Calculated properties

amorphous gallium zinc oxide with an atomic Ga:Zn ratio of 1:2, Zn atom (with a share of the trapped electrons; neighbours O at 1.95, 1.95 and 2.02 Å; nearest metal Ga at 2.51 Å; 1.42 Å from the defect) at an O vacancy (charge 0; the missing O was bonded to 1 Ga and 3 Zn; nearest metals Zn at 1.4 Å, Ga at 1.7 Å, Zn at 1.9 Å, Zn at 2.4 Å and Zn at 3.4 Å)
functional: LAK ΔSCF on r2SCAN geometries
remark: not checked against measurements; a learned potential made the glass
core-level Zn 2p binding-energy shift (relative to its element's mean in the defect-free film): -0.41 eV

amorphous In-Zn oxide (In:Zn = 1:3), O atom (bonded to 4 Zn; 3.16 Å from the defect) at an O vacancy with one H 4.1 Å away (charge -1; as H on metal; the missing O was bonded to 1 In and 3 Zn; the metals nearest to the vacant site are In at 1.4 Å, Zn at 1.8 Å, Zn at 2.1 Å, Zn at 2.7 Å and Zn at 3.3 Å)
functional: LAK on r2SCAN geometries
remark: such values missed their lab check; a learned potential made the glass; it may ionize in a larger cell; metals trap two of the electrons, and in HSE06 such forms are almost never as stable as charge +1
quadrupole coupling C_Q of ¹⁷O: 1.65 MHz

the aqueous cleavage of the B-O bond of B(OH)2-OSi(OH)3 (a cluster model of borosilicate glass) by HF, 2 further explicit waters, etchant at 1 mol/L, associative path
functional: ωB97M-V/SMD//B3LYP-D4
remark: this method missed its lab check
Gibbs energy of the reactant complex relative to the separated reactants (25 °C): 20.6 kJ/mol
Gibbs energy of the first transition state relative to the separated reactants (B-F forms and H transfer, 25 °C): 57.7 kJ/mol
Gibbs energy of the first intermediate relative to the separated reactants (adduct, 25 °C): 28.7 kJ/mol
Gibbs energy of the second intermediate relative to the separated reactants (adduct, 25 °C): 33.7 kJ/mol
Gibbs energy of the third transition state relative to the separated reactants (B-O breaks, 25 °C): 43.5 kJ/mol
Gibbs energy of the product complex relative to the separated reactants (25 °C): 13.3 kJ/mol

w-aluminum nitride, Zn–Zn defect pair (ZnAl–ZnAl), charge +1, spin 3/2, about Cs symmetry, nucleus: N with 3 Al at 1.89 to 1.91 Å and 1 Zn at 2.17 Å, with the most spin, mean of 2 alike
functional: r2SCAN on HSE06 geometries
remark: in a test radical the isotropic part was over 25% off the all-electron value
isotropic ¹⁴N hyperfine coupling a: 10.0 MHz
axial ¹⁴N hyperfine coupling b (A∥ = a + 2b): 8.25 MHz

antipolar orthorhombic (Pbca) Hf0.75Zr0.25O2 with La on 6.25% of the cation sites and compensating vacancies on 1.56% of the O sites, stress-free, one quasi-random Hf23Zr7La2O63 cell
functional: LDA
remark: not checked against measurements
shortest edge of the pseudocubic cell: 4.986 Å
middle edge of the pseudocubic cell: 5.051 Å
longest edge of the pseudocubic cell: 5.213 Å

gaseous MoO(NMe2), name: (dimethylamido)oxomolybdenum
functional: G0W0@ωB97X-D3(BJ)//ωB97X-D3(BJ)
remark: not checked against measurements
binding energy of occupied level 1 (counted from the highest, with levels of like energy grouped): 7.4 eV
binding energy of occupied level 2 (counted from the highest, with levels of like energy grouped): 8.0 eV
binding energy of occupied level 3 (counted from the highest, with levels of like energy grouped): 8.6 eV
binding energy of occupied level 4 (counted from the highest, with levels of like energy grouped): 9.3 eV
binding energy of occupied level 5 (counted from the highest, with levels of like energy grouped): 9.9 eV
binding energy of occupied level 6 (counted from the highest, with levels of like energy grouped): 11.0 eV

conversion of adsorbed Mo(NH)I to adsorbed Mo(HI)N on Mo/N-terminated β-Mo₂N(001)
functional: RPBE//rev-vdW-DF2
remark: the program warned about an electronic state; a lower path, on which other bonds change too, may exist
activation barrier from the adsorbed reactant: 2.98 eV

gas-phase dissociative ionization e⁻ + SeCl(OtBu) → SeCl⁺ + OtBu + 2 e⁻
functional: r2SCAN-D4//ωB97X-D3(BJ)
remark: not checked against measurements
thermochemical threshold energy at 0 K: 11.52 eV